| Compound | Case | Theory | Remark | Zero-point vibrational energy (ZPVE) correction to the forward barrier height, with H [eV] | ZPE correction to the forward barrier (D) [eV] | ΔE_ZPE,rev (H) [eV] | Zero-point energy correction to the reverse barrier for deuterium [eV] | Reaction ZPE change, products minus reactants, with ¹H [eV] | Reaction-energy shift from zero-point motion for ²H [eV] |
|---|---|---|---|---|---|---|---|---|---|
| In dangling bond with two P and one O back bonds near the interface between HfO2 and In-terminated InP(001) | 0.9 Å into the InP from interface 2, the lower cation-terminated (001) face of InP against HfO2, total charge 0, reaction: In• + H2 → In-H + H | r²SCAN | one path at one site in one model; the released atom ends up bonded, not free; only H's modes are counted; not checked against measurements | -0.127 | -0.090 | -0.112 | -0.079 | -0.015 | -0.011 |
| oxygen vacancy (V_O) close to the interface between amorphous Al2O3 and amorphous InGaZnO4 | 1.4 Å into the amorphous Al2O3 from interface 2, total charge 0, reaction: the O vacancy + H2 → 2 H on its cations | r²SCAN | one path at one site in one model; only H's modes are counted; not checked against measurements | -0.069 | -0.049 | -0.060 | -0.043 | -0.009 | -0.006 |
| oxygen vacancy (V_O) close to the interface between amorphous Al2O3 and amorphous SiO2 | 0.6 Å into the amorphous Al2O3 from interface 1, total charge 0, reaction: the O vacancy + H2 → 2 H on its cations | r²SCAN | one path at one site in one model; only H's modes are counted; not checked against measurements | -0.033 | -0.023 | -0.099 | -0.070 | 0.066 | 0.047 |
| O vacancy near the interface between amorphous Al2O3 and bixbyite In2O3(001), Al2O3 on top | 0.0 Å into the amorphous Al2O3 from interface 2, total charge 0, reaction: the O vacancy + H2 → 2 H on its cations | r²SCAN | one path at one site in one model; only H's modes are counted; not checked against measurements | -0.132 | -0.093 | -0.076 | -0.054 | -0.056 | -0.040 |